Calculated properties

[r²SCAN] Rh7In3 (space group P-1), neutral In vacancy (next to 12 Rh), 30-atom cell, In-rich: formation enthalpy = 3.47 eV
[r²SCAN] inverse Heusler Mn2CoGe (space group F-43m), (110) surface, 6.0 Å film (remark: doubtful): electron work function = 4.55 eV